DFT results

## MgZr$_2$Rh$_2$ [Immm]
DFT-r2SCAN results
absorption cross section per unit volume of a small sphere in water from 400 to 700 nm: 13 μm²/μm³
absorption cross section per unit volume of a small sphere in water from 700 to 1350 nm: 5.6 μm²/μm³

## TaWSi [Pnma]
DFT-r2SCAN results
distance between the nearest tungsten and silicon atoms: 2.47 Å
distance between the nearest tantalum and silicon atoms: 2.62 Å

## Sc$_2$Zr$_3$Al$_3$ [Pm]
DFT-r2SCAN results
remark: metallic, and in good metals electrons carry most of the heat
bulk-to-shear modulus ratio: 2.13
P-wave velocity V$_P$: 5.68 km/s
transverse wave speed c$_T$: 3.05 km/s
average sound speed v$_{avg}$: 3.40 km/s
T$_D$: 370 K
minimum lattice thermal conductivity: 0.87 W/(m·K)

## Nb$_3$Mo$_2$Fe [Cmmm]
DFT-r2SCAN results
remark: metallic, and in good metals electrons carry most of the heat
bulk-to-shear modulus ratio: 2.90
P-wave velocity V$_P$: 5.67 km/s
transverse wave speed c$_T$: 2.76 km/s
average sound speed v$_{avg}$: 3.10 km/s
T$_D$: 365 K
minimum lattice thermal conductivity: 0.97 W/(m·K)